| Crystal | System | Functional | Remark | Unrelaxed removal energy of neutral Hf (all atoms fixed) [eV] |
|---|---|---|---|---|
| rearranged form of bare monoclinic HfO2(001), then modified (added HCl: 0.9 per nm²) | recoil ejection of Hf from the surface, kick along the outward normal to the Hf atom, which has 5 Hf-O and 1 Hf-Cl bonds to the surface and lies 1.97 Å below the highest atom, 1.06 nm² cell at 0 K | PBEsol on r2SCAN geometries | not checked against measurements | 24.41 |